Computed values

trigonal RbKSn2Sb2 (P3m1)
functional: r2SCAN+rVV10
electron effective mass m*: 0.20 mₑ